Within r2SCAN+rVV10, a (001) slab of LuTaO₄ (lutetium tantalate) (C2/m) (13.4 Å thick) is found to have an electron affinity of 3.8 eV.
Within DFT (PBEsol), K₄Pt₂TeSe₃ (Cm) is found to have a formation energy of -0.9 eV/atom.
Within r2SCAN meta-GGA, GaAl₅ (P3̄m1) is found to have a lattice constant a of 2.831 Å, a lattice constant c of 13.87 Å, a density of 3.530 g/cm³, a mean distance to the nearest neighbour of 2.824 Å and a shortest distance between two atoms of 2.821 Å.
The (100) surface of LaZnPO (P4/nmm) (8.0 Å film) was studied in BEEF-vdW, where its electron affinity equals 2.8 eV.
Ca₂MgS₃ (P3̄m1) was studied in r2SCAN+rVV10, where its theoretical band gap equals 2.9 eV.
Within DFT (PBEsol), the (110) surface of BaSrPt (F-43m) (5.3 Å film) is found to have a work function of 2.5 eV.
Within SOGGA, a bismuth atom occupying a tellurium lattice site (Bi_Te) (next to 1 Hg and 3 Zn) in HgZnSTe (P2) (sublattice concentration 1/6) (remark: doubtful: it includes the strain energy of another functional's geometry) is found to have a substitution energy of 1.5 eV.
Within r2SCAN meta-GGA, Hf₂TiSe₃Te₃ (P3m1) (remark: doubtful) is found to have a density of states within about 0.4 eV of the Fermi level of 0.240 states/eV per atom.
A chromium atom occupying an iron lattice site (Cr_Fe) in Fe₂AlGe (Fm3̄m) (sublattice concentration 1/16) was studied in DFT (PBEsol) (remark: doubtful), where its net spin moment of the cell equals 3.198 μB.
MgNbCo₂ (P4/mmm) was studied in SevenNet-l3i5 (machine-learned potential), where its formation energy equals -0.1 eV/atom.
O substituting for F in TlMnAlF6 (P312) (1 in 18) was studied in r2SCAN+rVV10, where its theoretical widest gap near the Fermi level equals 1.507 eV and its theoretical gap between filled and empty levels equals 1.507 eV.
Within HISS+SOC, a (101̄0) slab of Co₂Ga₂Ge (P3̄m1) (13.7 Å thick) (remark: doubtful: it includes the strain energy of another functional's geometry) is found to have a surface energy of 2.0 J/m2.